At the DFT (r2SCAN) level, cubic titanium mononitride in Fm-3m (tensile axis [111], superimposed isotropic tension held at 2 GPa, remaining stresses relaxed, with the hydrostatically expanded crystal as the stress and strain reference) (remark: past the first instability in r2SCAN) shows a true tensile stress (at 15% tensile strain) of 59.9 GPa, a true tensile stress (at 17.5% tensile strain) of 68.0 GPa, a true tensile stress (at 20% tensile strain) of 75.4 GPa, a true tensile stress (at 22.5% tensile strain) of 82.1 GPa, a true tensile stress (at 25% tensile strain) of 88.1 GPa and a true tensile stress (at 27.5% tensile strain) of 93.4 GPa. At the DFT (r2SCAN) level, cubic iridium in Fm-3m (tensile axis [111], superimposed isotropic tension held at 2 GPa, remaining stresses relaxed, with the hydrostatically expanded crystal as the stress and strain reference) (remark: past the first instability in r2SCAN) shows a true tensile stress (at 22.5% tensile strain) of 46.5 GPa. According to DFT (PBEsol), cubic gallium(III) arsenide in F-43m (tensile axis ∥ [210], all other σij = 0) has a true tensile stress (at 15% tensile strain) of 11.3 GPa, a true tensile stress (at 17.5% tensile strain) of 12.2 GPa, a true tensile stress (at 20% tensile strain) of 12.6 GPa, a true tensile stress (at 21% tensile strain) of 12.7 GPa, a true tensile stress (at 22.5% tensile strain) of 12.6 GPa and a true tensile stress (at 23.8% tensile strain) of 12.4 GPa. According to DFT (r2SCAN), cubic germanium in Fd-3m (tensile axis ∥ [100], all other σij = 0) has a true tensile stress (at 30% tensile strain) of 17.4 GPa. At the DFT (r2SCAN) level, Al in Fm-3m (in tension along [111], other stresses relaxed) (remark: past the first instability in r2SCAN) shows a true tensile stress (at 17.5% tensile strain) of 11.8 GPa, a true tensile stress (at 20% tensile strain) of 12.2 GPa, a true tensile stress (at 22.5% tensile strain) of 12.4 GPa, a true tensile stress (at 25% tensile strain) of 12.3 GPa, a true tensile stress (at 27.5% tensile strain) of 12.2 GPa and a true tensile stress (at 30% tensile strain) of 11.9 GPa. At the DFT (r2SCAN) level, hexagonal gallium(III) nitride in P63mc (wurtzite, [0001] tension at a fixed hydrostatic pressure of 4 GPa, other stress components relaxed, stress and strain relative to the hydrostatic state) shows a true tensile stress (at 1% tensile strain) of 3.71 GPa, a true tensile stress (at 2.5% tensile strain) of 9.45 GPa, a true tensile stress (at 5% tensile strain) of 18.4 GPa, a true tensile stress (at 7.5% tensile strain) of 26.5 GPa, a true tensile stress (at 10% tensile strain) of 33.4 GPa and a true tensile stress (at 12.5% tensile strain) of 38.0 GPa. At the RPBE level, an ordered alloy formed by replacing 1 out of every 8 Al atoms with C in aluminium nitride in P63mc (wurtzite-type, uncharged Al7CN8 cell in space group P3m1, [0001] tensile loading with all other stresses relaxed to zero) shows a true tensile stress (at 1% tensile strain) of 2.82 GPa, a true tensile stress (at 2.5% tensile strain) of 7.20 GPa, a true tensile stress (at 5% tensile strain) of 14.4 GPa, a true tensile stress (at 6.2% tensile strain) of 17.7 GPa, a true tensile stress (at 7.5% tensile strain) of 20.7 GPa and a true tensile stress (at 8.1% tensile strain) of 21.1 GPa. According to DFT (PBEsol), an ordered alloy formed by replacing 1 out of every 8 Si atoms with C in elemental silicon in Fd-3m (charge-neutral Si7C cell with P-43m symmetry, under [111] uniaxial tensile stress, remaining stresses zero) has a true tensile stress (at 13.8% tensile strain) of 18.8 GPa, a true tensile stress (at 15% tensile strain) of 18.8 GPa, a true tensile stress (at 15.6% tensile strain) of 18.2 GPa, a true tensile stress (at 16.2% tensile strain) of 17.3 GPa and a true tensile stress (at 17.5% tensile strain) of 15.4 GPa. According to RPBE, cubic cobalt disilicide in Fm-3m (CaF2-type, uniaxial tensile stress along [111] superimposed on a fixed hydrostatic pressure of 8 GPa, other stresses relaxed, stress and strain measured from the pressurized state) has a true tensile stress (at 10% tensile strain) of 12.3 GPa, a true tensile stress (at 12.5% tensile strain) of 16.6 GPa, a true tensile stress (at 15% tensile strain) of 21.2 GPa, a true tensile stress (at 17.5% tensile strain) of 25.3 GPa, a true tensile stress (at 20% tensile strain) of 28.7 GPa and a true tensile stress (at 22.5% tensile strain) of 31.4 GPa. At the DFT (r2SCAN) level, NiAl in Pm-3m (under a constant hydrostatic pressure of 4 GPa, in tension along [100], other stresses relaxed, stress and strain counted from the hydrostatic state) shows a true tensile stress (at 1% tensile strain) of 1.21 GPa, a true tensile stress (at 2.5% tensile strain) of 2.67 GPa, a true tensile stress (at 5% tensile strain) of 4.66 GPa, a true tensile stress (at 7.5% tensile strain) of 6.43 GPa, a true tensile stress (at 10% tensile strain) of 7.59 GPa and a true tensile stress (at 12.5% tensile strain) of 8.70 GPa. According to RPBE, orthorhombic titanium disilicide in Fddd (structure type C54, axis convention c > a > b, tensile axis [001], other σij = 0) has a true tensile stress (at 1% tensile strain) of 3.61 GPa, a true tensile stress (at 2.5% tensile strain) of 8.38 GPa, a true tensile stress (at 5% tensile strain) of 14.6 GPa and a true tensile stress (at 7.5% tensile strain) of 19.4 GPa. At the DFT (r2SCAN) level, cubic molybdenum in Im-3m ([100] tensile test at a constant confining pressure of 4 GPa, other stresses relaxed, stress and strain measured from the hydrostatically compressed state) shows a true tensile stress (at 15% tensile strain) of 31.6 GPa. According to DFT (PBEsol), cubic carbon in Fd-3m ([100] tensile test at a constant confining pressure of 8 GPa, other stresses relaxed, stress and strain measured from the hydrostatically compressed state) has a true tensile stress (at 1% tensile strain) of 10.6 GPa, a true tensile stress (at 2.5% tensile strain) of 26.3 GPa, a true tensile stress (at 5% tensile strain) of 51.7 GPa, a true tensile stress (at 7.5% tensile strain) of 75.8 GPa, a true tensile stress (at 10% tensile strain) of 98.4 GPa and a true tensile stress (at 12.5% tensile strain) of 119.6 GPa. According to DFT (PBEsol), MoSi2 in I4/mmm (C11b structure, under a constant hydrostatic pressure of 8 GPa, in tension along [001], other stresses relaxed, stress and strain counted from the hydrostatic state) (remark: past the first instability in r2SCAN) has a true tensile stress (at 12.5% tensile strain) of 38.6 GPa, a true tensile stress (at 15% tensile strain) of 41.1 GPa, a true tensile stress (at 17.5% tensile strain) of 42.3 GPa, a true tensile stress (at 20% tensile strain) of 42.7 GPa, a true tensile stress (at 22.5% tensile strain) of 42.4 GPa and a true tensile stress (at 25% tensile strain) of 41.4 GPa. At the DFT (PBEsol) level, cubic aluminium arsenide in F-43m (tensile axis ∥ [111], all other σij = 0) shows a true tensile stress (at 15% tensile strain) of 14.1 GPa, a true tensile stress (at 17.5% tensile strain) of 14.5 GPa, a true tensile stress (at 20% tensile strain) of 14.3 GPa and a true tensile stress (at 22.5% tensile strain) of 13.2 GPa. At the DFT (PBEsol) level, cubic tantalum metal in Im-3m (tensile axis [111], superimposed isotropic tension held at 2 GPa, remaining stresses relaxed, with the hydrostatically expanded crystal as the stress and strain reference) shows a true tensile stress (at 10% tensile strain) of 11.8 GPa, a true tensile stress (at 12.5% tensile strain) of 14.0 GPa, a true tensile stress (at 15% tensile strain) of 16.6 GPa and a true tensile stress (at 17.5% tensile strain) of 19.1 GPa. According to DFT (r2SCAN), monoclinic hafnium dioxide in P21/c (baddeleyite, a < b < c, β = 100°, uniaxial tensile stress along [001]) has a true tensile stress (at 7.8% tensile strain) of 16.5 GPa. According to DFT (r2SCAN), cubic carborundum in F-43m (tensile axis ∥ [100], all other σij = 0) has a true tensile stress (at 1% tensile strain) of 3.55 GPa, a true tensile stress (at 2.5% tensile strain) of 9.03 GPa, a true tensile stress (at 5% tensile strain) of 18.5 GPa, a true tensile stress (at 7.5% tensile strain) of 28.2 GPa, a true tensile stress (at 10% tensile strain) of 38.0 GPa and a true tensile stress (at 12.5% tensile strain) of 47.5 GPa. At the RPBE level, hexagonal ruthenium metal in P63/mmc (tensile axis ∥ [0001], all other σij = 0) (remark: past the first instability in r2SCAN) shows a true tensile stress (at 22.5% tensile strain) of 45.4 GPa. At the RPBE level, cubic cadmium(II) telluride in F-43m (tensile axis ∥ [100], all other σij = 0) (remark: past the first instability in r2SCAN) shows a true tensile stress (at 32.5% tensile strain) of 8.99 GPa, a true tensile stress (at 35% tensile strain) of 9.45 GPa, a true tensile stress (at 37.5% tensile strain) of 9.83 GPa, a true tensile stress (at 40% tensile strain) of 10.1 GPa, a true tensile stress (at 42.5% tensile strain) of 10.2 GPa and a true tensile stress (at 45% tensile strain) of 10.2 GPa. According to DFT (r2SCAN), trigonal silicon dioxide in P3121 (α-quartz phase, tensile loading in the [0001] direction, remaining stresses relaxed to zero) (remark: past the peak, where the crystal may have given way; past the first instability in r2SCAN) has a true tensile stress (at 48.8% tensile strain) of 75.6 GPa. According to RPBE, hexagonal tantalum mononitride in P-6m2 (structure type WC, [2-1-10] tensile test with a constant 2 GPa equal triaxial tensile prestress, otherwise relaxed, stress and strain zeroed after prestressing) has a true tensile stress (at 15% tensile strain) of 50.2 GPa, a true tensile stress (at 17.5% tensile strain) of 53.7 GPa, a true tensile stress (at 20% tensile strain) of 56.2 GPa, a true tensile stress (at 22.5% tensile strain) of 57.5 GPa, a true tensile stress (at 25% tensile strain) of 57.9 GPa and a true tensile stress (at 27.5% tensile strain) of 57.6 GPa. According to RPBE, Cu in Fm-3m (in tension along [210], other stresses relaxed) has a true tensile stress (at 1% tensile strain) of 0.95 GPa, a true tensile stress (at 2.5% tensile strain) of 2.34 GPa, a true tensile stress (at 5% tensile strain) of 4.17 GPa, a true tensile stress (at 6.2% tensile strain) of 4.69 GPa, a true tensile stress (at 7.5% tensile strain) of 4.94 GPa and a true tensile stress (at 8.8% tensile strain) of 4.89 GPa. At the RPBE level, cubic elemental silver in Fm-3m (tensile axis ∥ [110], all other σij = 0) shows a true tensile stress (at 10% tensile strain) of 1.99 GPa. At the RPBE level, cubic calcium difluoride in Fm-3m (CaF2 prototype, tensile axis ∥ [100], all other σij = 0) (remark: past the first instability in r2SCAN) shows a true tensile stress (at 42.5% tensile strain) of 31.6 GPa, a true tensile stress (at 45% tensile strain) of 31.8 GPa, a true tensile stress (at 47.5% tensile strain) of 32.0 GPa, a true tensile stress (at 50% tensile strain) of 32.0 GPa, a true tensile stress (at 52.5% tensile strain) of 31.9 GPa and a true tensile stress (at 55% tensile strain) of 31.7 GPa. According to DFT (r2SCAN), BAs in F-43m (in tension along [111], other stresses relaxed) has a true tensile stress (at 15% tensile strain) of 28.2 GPa, a true tensile stress (at 16.2% tensile strain) of 27.8 GPa and a true tensile stress (at 17.5% tensile strain) of 26.4 GPa. At the RPBE level, cubic metallic rhodium in Fm-3m (uniaxial strain ⊥ (100), zero transverse strain) shows a true tensile stress (at 1.2% tensile strain) of 4.46 GPa, a true tensile stress (at 3% tensile strain) of 10.5 GPa, a true tensile stress (at 6% tensile strain) of 18.9 GPa and a true tensile stress (at 9% tensile strain) of 25.4 GPa.